When TiC on a 1.9 nm/0.7 nm HfO2/SiO2 gate dielectric (3 O-plane N, 4 contact-plane Ga) is calculated with LDA, the gate-source threshold voltage is 0.814 V, the decimal logarithm of the gate-oxide leakage current density is -8.70 A/cm², the gate effective work function is 5.02 eV and the work of separation is 5.17 J/m2.